Computed values

| compound | space group | case | method | remark | result |
|---|---|---|---|---|---|
| ZnIn$_{4}$P$_{4}$Se | R3m, No. 160 | biaxial ε$_{∥}$ = +1.6%, (0001) plane | DFT-LDA | - | m$_{h}$* (harmonic average over directions) 0.109 m_e |
| Mg$_{2}$CoO$_{3}$ | Immm, No. 71 | - | DFT (PBEsol) | not the ground state | electronic DOS in a window of about ±0.4 eV centered on the Fermi energy 0.702 states/eV per atom; maximum local spin moment 2.399 Bohr magnetons |